Computed values

Task: estimate the DFT (PBEsol) result for the band of the O-H stretch of weakly hydrogen-bonded OH bonded to Si (the higher in wavenumber of 2 such; 2 modes per cell) at the reacting site before the step O-H* + SiMe3(OEt) → O-SiMe2(OEt)* + CH4 on α-cristobalite SiO2(101) slab bearing 4.9 single silanols (≡Si-OH) per square nanometer of surface (1.6 nm² supercell) (remark: not checked against measurements; rough, from few k-points).
Answer: per-cell infrared absorption intensity summed over x and y in the surface plane 790 km/mol

Q: What does DFT (PBEsol) give for the band of the Si-N stretch of NH2 bonded to Si (one mode per cell) at the reacting site after the step N-H* + SiMe2(NMe2)2 → N-SiMe(NMe2)2* + CH4 on β-Si3N4(0001) with 6.0 NH2 and 6.0 NH per nm² (1.5 nm² cell) (remark: not checked against measurements; the product may have lower forms)?
A: The IIR per cell (E ⊥ surface) is 7.0 km/mol.

Task: estimate the DFT (PBEsol) result for the band of the symmetric C-H stretch of CH3 bonded to Si (3 modes per cell) at the reacting site after the step SiMe3Cl → SiMe3* + Cl* on bare Si(100), with buckled dimers (p(2×2)) (1.2 nm² cell) (remark: not checked against measurements; the product may have lower forms).
Answer: IIR per cell (E ⊥ surface) 1.6 km/mol

Q: What does r2SCAN+rVV10 give for the band of the antisymmetric deformation of CH3 bonded to three Ru (2 modes per cell) at the reacting site after the step NMe2* → NMe* + CH3* (earlier: NMe2 is adsorbed alone) on bare Ru(0001) (1.0 nm² cell) (remark: not checked against measurements; the product may have lower forms)?
A: The IIR per cell (E ⊥ surface) is 0.0 km/mol.

Task: estimate the rev-vdW-DF2 result for the band of the O-C stretch of CH3 bonded to O (one mode per cell) at the reacting site before the step OMe* → H2C=O* + H* (earlier: OMe is adsorbed alone) on bare Mo(110) (1.1 nm² cell) (remark: not checked against measurements).
Answer: IIR per cell (E ⊥ surface) 44 km/mol

Q: What does DFT (PBEsol) give for the band of the symmetric Mo-F stretch of F bonded to Mo (one mode per cell) at the reacting site after the step O-MoF5* + H2O → O-MoF4(OH)* + HF (earlier: MoF6 binds at O-H and loses F as HF) on hydroxylated m-HfO2(-111) surface (OH coverage: 2.3 nm⁻² terminal, 2.3 nm⁻² bridging) (1.3 nm² supercell) (remark: not checked against measurements; other bonds also changed, which the equation doesn't show; the product may have lower forms; rough, from few k-points)?
A: The per-cell infrared absorption intensity summed over x and y in the surface plane is 72 km/mol.

Q: What does r2SCAN+rVV10 give for the band of the bend of OH bonded to two Al (the 2nd highest in wavenumber of 3 such; one mode per cell) at the reacting site before the step Ru(dmbd)(CO)3 → Ru(dmbd)(CO)2* + CO (dmbd = 2,3-dimethylbutadiene) on hydroxyl-covered (0001) face of alpha-Al2O3 with 15.3 bridged OH groups/nm² (1.4 nm² supercell) (remark: not checked against measurements; less sure, as it couples to atoms that were held)?
A: The IIR per cell (E ⊥ surface) is 0.0 km/mol.